ordered Ga0.8Al0.2As in Cm (+1% strain applied along the [010] axis) was studied in GFN1-xTB (tight binding), where its strain energy per atom equals 0.512 meV per atom and its tension-positive uniaxial stress equals 0.709 GPa. Within PET-MAD-S 1.6 (machine-learned potential), AlB2-type LuB2 ((0001) plane strained biaxially by -1.5%, remaining dimensions unchanged) is found to have a strain energy per atom of 5.827 meV per atom and a mean in-plane stress σ∥ (positive = tensile) of -5.816 GPa. fcc Li ((111) plane strained biaxially by +3%) was studied in MEAM (force field), where its strain energy per atom equals 3.154 meV per atom and its mean in-plane stress σ∥ (positive = tensile) equals 0.743 GPa. Within Stillinger-Weber (force field), ordered Cd0.5Zn0.5Se in R3m ((0001) plane strained biaxially by -1%) is found to have a strain energy per atom of 2.058 meV per atom and a mean in-plane stress σ∥ (positive = tensile) of -1.327 GPa. Within r2SCAN, LaScB2O6 in R-3 (uniaxially strained by +1.5% along [11-20], zero transverse strain) is found to have a strain energy per atom of 1.947 meV per atom and a tension-positive uniaxial stress of 4.030 GPa. Within PBEsol, Bi3Sb in Pm (uniaxially strained by +2.25% along [001], zero transverse strain) is found to have a strain energy per atom of 3.203 meV per atom and a tension-positive uniaxial stress of 1.402 GPa. coesite (SiO2) ((001) plane strained biaxially by +1.5%) was studied in BKS (force field), where its strain energy per atom equals 3.736 meV per atom and its mean in-plane stress σ∥ (positive = tensile) equals 3.479 GPa. BaSrTiZrO6 in F-43m (-2.4% biaxial strain in the (001) plane, other dimensions held) was studied in CHGNet 0.3.0 (machine-learned potential), where its strain energy per atom equals 19.61 meV per atom and its mean in-plane stress σ∥ (positive = tensile) equals -10.21 GPa. Within GFN1-xTB (tight binding), ordered W0.5Mo0.5Se2 in P-6m2 (-0.75% strain applied along the [0001] axis) is found to have a strain energy per atom of 0.275 meV per atom and a tension-positive uniaxial stress of -0.603 GPa. Within PET-OMat-S (machine-learned potential), Ir2CoNi5Si8 in Pm ((001) plane strained biaxially by +4.5%, remaining dimensions unchanged) is found to have a strain energy per atom of 59.21 meV per atom and a mean in-plane stress σ∥ (positive = tensile) of 14.74 GPa. Within MACE-MPA-0 (machine-learned potential), NiVTe4 in P21/m (-1.2% uniaxial strain along [010]) is found to have a strain energy per atom of 0.357 meV per atom and a tension-positive uniaxial stress of -0.377 GPa. In2SbBi in R3m ((0001) plane strained biaxially by +1.6%, remaining dimensions unchanged) was studied in PET-OMAD-S (machine-learned potential), where its strain energy per atom equals 5.192 meV per atom and its mean in-plane stress σ∥ (positive = tensile) equals 1.421 GPa. Within SevenNet-l3i5 (machine-learned potential), Hf2ZrNbO8 in Pmm2 (+0.75% biaxial strain in the (001) plane) is found to have a strain energy per atom of 2.076 meV per atom and a mean in-plane stress σ∥ (positive = tensile) of 3.877 GPa. Within MACE-MPA-0 (machine-learned potential), LiCaCu4 in Cmmm ((100) plane strained biaxially by +1%) is found to have a strain energy per atom of 0.735 meV per atom and a mean in-plane stress σ∥ (positive = tensile) of 0.730 GPa. YAlO3 in R-3c ((0001) plane strained biaxially by -1%) was studied in PBE, where its strain energy per atom equals 3.122 meV per atom and its mean in-plane stress σ∥ (positive = tensile) equals -4.915 GPa. Within PET-OMat-S (machine-learned potential), ScV2N2Br in P-6m2 (+1.5% strain applied along the [1-100] axis) is found to have a strain energy per atom of 2.120 meV per atom and a tension-positive uniaxial stress of 3.353 GPa.